First-principles data

transition-state theory on r2SCAN+rVV10 predicts that the reaction PhPO3H2 → C6H6O3P* + H* (by O-H scission; PhPO3H2 = phenylphosphonic acid) on bare Cu(111) surface (supercell area 0.88 nm², p_gas = 10 Pa) (remark: this method missed its lab check on sticking probabilities; assumes that the H is carried off) has a log10 of the net turnover frequency in s⁻¹ at 150 °C, neglecting competing reactions of 4.3, a log10 of the net turnover frequency in s⁻¹ at 250 °C, neglecting competing reactions of 4.3, a log10 of the net turnover frequency in s⁻¹ at 350 °C, neglecting competing reactions of 4.2 and a log10 of the net turnover frequency in s⁻¹ at 450 °C, neglecting competing reactions of 4.2.
transition-state theory on r2SCAN+rVV10 gives the reaction MoCl5 → MoCl4* + Cl* at a full inhibitor layer of 3-hexyne (bound by hexyne + H* → C6H11*; 2.5 per nm²) on amorphous HfO2 with 6.7 OH per nm² (1.19 nm² cell, gas at 10 Pa) (remark: not checked against measurements; an unconfirmed saddle; in the adsorbed product the ligand only bridges to the surface; includes a rearrangement of the surface; one patch of a glass that a learned potential made; the adsorbed precursor is ionized, so this holds only at about one per cell; the product can fall back, so it assumes a further step that takes 1 s; with estimated vibrations) a log10 of the net turnover frequency in s⁻¹ at 250 °C, neglecting competing reactions of -0.6, a log10 of the net turnover frequency in s⁻¹ at 400 °C, neglecting competing reactions of -1.0 and a log10 of the net turnover frequency in s⁻¹ at 550 °C, neglecting competing reactions of -2.7.
transition-state theory on rev-vdW-DF2//r2SCAN+rVV10 predicts that the reaction O-H* + Mo(PhEt)2 → O-Mo(PhEt)(PhEt·H)* (Mo(PhEt)2 = bis(ethylbenzene)molybdenum) at a full inhibitor layer of bis(dimethylamino)dimethylsilane (bound by SiMe2(NMe2)2 + H* → SiC4H12N* + C2H7N; 1.8 per nm²) on a-Al2O3 slab with 7.2 surface OH per nm² (supercell area 1.11 nm², p_gas = 10 Pa) (remark: not checked against measurements; a spectator ligand has slipped on or left its metal; an unconfirmed saddle; crowded by its periodic images; one patch of a glass that a learned potential made; the product can fall back, so it assumes a further step that takes 1 s; the slab has a lower form; with estimated vibrations) has a log10 of the net turnover frequency in s⁻¹ at 150 °C, neglecting competing reactions of -32.6, a log10 of the net turnover frequency in s⁻¹ at 250 °C, neglecting competing reactions of -29.4 and a log10 of the net turnover frequency in s⁻¹ at 350 °C, neglecting competing reactions of -27.3.
transition-state theory on rev-vdW-DF2//r2SCAN+rVV10 gives the reaction Mo(NMe2)4 → Mo(NMe2)3* + NMe2* (Mo(NMe2)4 = tetrakis(dimethylamido)molybdenum) at a full inhibitor layer of acetic acid (bound by AcOH → C2H3O2* + ½ H2; 7.4 per nm²) on bare W(110) (1.48 nm² cell, gas at 10 Pa) (remark: not checked against measurements; from a constrained structure, not a true saddle; the final products' energy is unknown; the inhibitors move aside, over an unknown barrier; with estimated vibrations) a log10 of the net turnover frequency in s⁻¹ at 150 °C, neglecting competing reactions of -97.6, a log10 of the net turnover frequency in s⁻¹ at 250 °C, neglecting competing reactions of -80.2 and a log10 of the net turnover frequency in s⁻¹ at 350 °C, neglecting competing reactions of -68.3.
transition-state theory on optB88-vdW//r2SCAN+rVV10 gives the reaction [C6H17N2Si]* + Hf(OtBu)4 → OtBu* + [C6H17N2Si]Hf(OtBu)3* (Hf(OtBu)4 = tetrakis(tert-butoxo)hafnium) at a full inhibitor layer of bis(dimethylamino)dimethylsilane (bound by SiMe2(NMe2)2 → SiC6H17N2* + ½ H2; 1.9 per nm²) on bare Ru(0001) surface (supercell area 1.57 nm², p_gas = 10 Pa) (remark: not checked against measurements; a structure isn't fully relaxed; from a constrained structure, not a true saddle; the final products' energy is unknown; with estimated vibrations) a log10 of the net turnover frequency in s⁻¹ at 150 °C, neglecting competing reactions of -42.6, a log10 of the net turnover frequency in s⁻¹ at 250 °C, neglecting competing reactions of -35.5 and a log10 of the net turnover frequency in s⁻¹ at 350 °C, neglecting competing reactions of -30.6.
transition-state theory on r2SCAN+rVV10 gives the reaction [C2H3O2]* + RuCp2 → C5H5* + [C2H3O2]Ru(C5H5) (RuCp2 = bis(cyclopentadienyl)ruthenium) at a full inhibitor layer of acetic acid (bound by AcOH + OH* → C2H3O2* + H2O; 3.4 per nm²) on a-SiO2 slab with 4.1 surface OH per nm² (supercell area 1.45 nm², p_gas = 10 Pa) (remark: not checked against measurements; from a constrained structure, not a true saddle; one patch of a glass that a learned potential made; the separated products may be too high; the slab has a lower form; with estimated vibrations) a log10 of the net turnover frequency in s⁻¹ at 150 °C, neglecting competing reactions of -39.8, a log10 of the net turnover frequency in s⁻¹ at 250 °C, neglecting competing reactions of -32.4 and a log10 of the net turnover frequency in s⁻¹ at 350 °C, neglecting competing reactions of -27.3.
transition-state theory on ωB97M-V//r2SCAN+rVV10 gives the reaction N-H* + Ru(tmm)(CO)3 → N-Ru(CO)3(tmm·H)* (Ru(tmm)(CO)3 = tricarbonyl(trimethylenemethane)ruthenium) at a full inhibitor layer of benzoic acid (bound by PhCOOH + NH2* → C7H5O2* + NH3; 4.3 per nm²), less one molecule per cell, on amorphous Si3N4 with 4.3 NH2 and 4.3 NH per 100 Å² of surface (supercell area 1.16 nm², p_gas = 10 Pa) (remark: not checked against measurements; from a constrained structure, not a true saddle; its edge-sharing tetrahedra may be unusually reactive; one patch of a glass that a learned potential made; the product can fall back, so it assumes a further step that takes 1 s; the slab has a lower form; the true top may be higher; with estimated vibrations) a log10 of the net turnover frequency in s⁻¹ at 150 °C, neglecting competing reactions of -29.8, a log10 of the net turnover frequency in s⁻¹ at 250 °C, neglecting competing reactions of -26.7 and a log10 of the net turnover frequency in s⁻¹ at 350 °C, neglecting competing reactions of -24.6.